Simulation summary

r2SCAN+rVV10 predicts that copper (100) surface, bare before adsorption, with 3.9 × 10¹⁴ S atoms/cm² adsorbed (1.01 nm² cell) (remark: this method missed its lab check on level shifts) has a work function Φ of 5.30 eV and a ΔWF vs. unmodified surface of 0.71 eV.
RPBE on rescaled r2SCAN geometries gives a suspended (111)-oriented film, 1.73 nm in thickness, of gold dialuminide (Fm3̄m, cubic) (15 atomic layers, both faces Al-terminated and cut 0.87 Å above the next Au layer) (remark: this method missed its lab check on elements' work functions) a work function of 4.30 eV.
RPBE//r2SCAN+rVV10 predicts that gold (111) surface, bare before adsorption, with 6.9 × 10¹⁴ F atoms/cm² adsorbed (0.87 nm² cell) (remark: a rebuilt layer, which a real surface needn't reach; r2SCAN+rVV10 missed its lab check on level shifts) has a work function Φ of 6.49 eV and a ΔWF vs. unmodified surface of 1.50 eV.
r2SCAN meta-GGA predicts that a suspended (110)-oriented film, 5.06 nm in thickness, of nickel monoaluminide (Pm3̄m, cubic) (25 atomic layers) (remark: this method missed its lab check on elements' work functions) has a work function of 4.87 eV.
r2SCAN+rVV10 predicts that one Hf atom on free-standing graphene with a six-atom hole (one ring) whose 6 rim atoms each carry one F (where it lands, in a periodic sheet of 72 atoms) has an electron work function at the surface on the atom's side of 3.85 eV.
RPBE//r2SCAN+rVV10 predicts that niobium (110) surface, bare before adsorption, with 6.5 × 10¹⁴ S atoms/cm² adsorbed (0.92 nm² cell) (remark: r2SCAN+rVV10 missed its lab check on level shifts) has a work function Φ of 5.09 eV and a ΔWF vs. unmodified surface of 0.71 eV.
r2SCAN meta-GGA predicts that a suspended (112̄0)-oriented film, 1 nm in thickness, of Ni₂Al₃ (P3̄m1, trigonal) (5 atomic layers) (remark: this method missed its lab check on elements' work functions) has a work function of 4.83 eV.
RPBE on rescaled r2SCAN geometries gives a suspended (100)-oriented film, 0.67 nm in thickness, of niobium monophosphide (I4₁md, tetragonal) (4 atomic layers, with 2.6 F atoms/nm² adsorbed in an ordered layer on the top face) (remark: this method missed its lab check on elements' work functions) an average work function of the top and bottom surfaces of 4.50 eV.
RPBE on rescaled r2SCAN geometries predicts that an isolated [100] nanowire with a diameter of 0.61 nm, made of tantalum(III) nitride (Fm3̄m, cubic) (12 atoms per repeat, as Ta6N6) (remark: this method missed its lab check on elements' work functions; partly reconstructed from the ideal cut) has a work function of 3.24 eV.
PBEsol on rescaled r2SCAN geometries predicts that an isolated [21̄1̄0] nanowire with a diameter of 0.95 nm, made of Al₃Ir (P6₃/mmc, hexagonal) (20 atoms per repeat, as Al15Ir5) (remark: this method missed its lab check on elements' work functions) has a work function of 4.40 eV.
PBEsol on rescaled r2SCAN geometries gives a suspended (101̄0)-oriented film, 0.44 nm in thickness, of tantalum heminitride (P3̄m1, trigonal) (5 atomic layers, both faces Ta-terminated and cut 0.89 Å above the next Ta layer) (remark: this method missed its lab check on elements' work functions) a work function of 4.58 eV.
r2SCAN on rescaled PBEsol geometries predicts that a free-standing 2.98 nm thick (10-10) film of Co (P63/mmc) (28 atomic layers, both faces Co-terminated and cut 0.71 Å above the next layer) (remark: this method missed its lab check on elements' work functions) has a work function of 4.73 eV.
rev-vdW-DF2 gives surface-bound NH₃ on the (100) facet of rhodium (1.16 nm² cell) a WF at 0.9 per nm² of 4.55 eV, a mean atoms-in-molecules (Bader) net charge per adsorbate at 0.9 per square nanometre of 0.18 e, a WF at 3.4 per nm² of 2.92 eV, a mean atoms-in-molecules (Bader) net charge per adsorbate at 3.4 per square nanometre of 0.12 e, a WF at 5.2 per nm² of 2.47 eV and a mean atoms-in-molecules (Bader) net charge per adsorbate at 5.2 per square nanometre of 0.06 e.
RPBE//r2SCAN+rVV10 predicts that initially bare HfN(100), after adsorbing 14.7 F per nm² (0.81 nm² cell) (remark: a rebuilt layer, which a real surface needn't reach; r2SCAN+rVV10's magnetism here may be an artefact) has a work function Φ of 5.53 eV and a ΔWF vs. unmodified surface of 3.31 eV.
r2SCAN meta-GGA predicts that an isolated [100] nanowire with a diameter of 0.46 nm, made of ditungsten nitride (I4₁/amd, tetragonal) (6 atoms per repeat, as W4N2) (remark: this method missed its lab check on elements' work functions; magnetic here, unlike the bulk, perhaps spuriously) has a work function of 3.45 eV.
RPBE on rescaled PBEsol geometries gives a suspended (111)-oriented film, 2.2 nm in thickness, of nickel (Fm3̄m, cubic) (11 atomic layers) (remark: this method missed its lab check on elements' work functions) a work function of 4.82 eV.
r2SCAN meta-GGA gives a suspended (110)-oriented film, 2.97 nm in thickness, of OsAl (Pm3̄m, cubic) (14 atomic layers) (remark: this method missed its lab check on elements' work functions) a work function of 4.88 eV.
r2SCAN+rVV10 gives iridium (100) surface, bare before adsorption, with 6.8 × 10¹⁴ S atoms/cm² adsorbed (1.18 nm² cell) (remark: this method missed its lab check on level shifts) a work function Φ of 5.00 eV and a ΔWF vs. unmodified surface of -0.74 eV.
rev-vdW-DF2//r2SCAN+rVV10 gives initially bare NbN(100), after adsorbing 1.3 H per nm² (0.78 nm² cell) a work function Φ of 4.05 eV and a ΔWF vs. unmodified surface of 0.49 eV.
PBEsol on rescaled r2SCAN geometries gives a suspended (100)-oriented film, 1.22 nm in thickness, of PtAl (P2₁3, cubic) (10 atomic layers, both faces Al/Pt-terminated and cut 0.92 Å above the next Al/Pt layer, with 4.2 F atoms/nm² adsorbed in an ordered layer on the top face) (remark: this method missed its lab check on elements' work functions) an average work function of the top and bottom surfaces of 5.60 eV.
rev-vdW-DF2 gives an adlayer of atomic Ni on Ni/Si-terminated NiSi(010) (axes b < a < c) (1.16 nm² cell) (remark: the surface itself rearranges; at best metastable in rev-vdW-DF2; may be far too high, as forms that rebuild the surface were set aside) a WF at 23.4 per nm² of 5.20 eV and a mean atoms-in-molecules (Bader) net charge per adsorbate at 23.4 per square nanometre of -0.16 e.
rev-vdW-DF2 predicts that an adlayer of atomic O on Al/Cu-terminated θ-CuAl2(101) (1.41 nm² cell) has a WF at 0.7 per nm² of 4.58 eV and a mean atoms-in-molecules (Bader) net charge per adsorbate at 0.7 per square nanometre of -1.79 e.
RPBE on rescaled r2SCAN geometries gives a suspended (112̄0)-oriented film, 0.65 nm in thickness, of molybdenum monophosphide (P6̄m2, hexagonal) (4 atomic layers, with 5.6 Cl atoms/nm² adsorbed in an ordered layer on the top face) (remark: this method missed its lab check on elements' work functions) an average work function of the top and bottom surfaces of 4.66 eV.
rev-vdW-DF2 predicts that an adlayer of atomic O on Si/Ti-terminated Ti5Si3(0001) (1.44 nm² cell) (remark: the surface itself rearranges; lies above a mixture of thinner and denser layers in rev-vdW-DF2) has a WF at 14.6 per nm² of 5.33 eV and a mean atoms-in-molecules (Bader) net charge per adsorbate at 14.6 per square nanometre of -1.40 e.